monoclinic Al2Ga5In3P6As4 (C2) / hybrid DFT (HSE06) / mixing energy relative to In4AlP3As2 and Ga4AlP3As2 in the I-4m2 structure 14.60 meV atom⁻¹